Calculated properties

Q: What does r2SCAN+U give for orthorhombic Ba2Mn3O7Y [Pmmm]?
A: The volume is 13.9 Å³/atom.

Task: estimate the r²SCAN result for Y5Ir2Ga [I4/mcm].
Answer: formation energy -0.73 eV/atom

Q: What does r²SCAN give for Ba<sub>2</sub>PtIn<sub>2</sub> [C2/m]?
A: The nearest neighbours (Pt–In) is 2.78 Å and the nearest neighbours (Ba–Pt) is 3.33 Å.

Q: What does r2SCAN+rVV10 give for Ba<sub>2</sub>MgP<sub>2</sub> [Cmc2<sub>1</sub>]?
A: The bulk modulus is 42 GPa.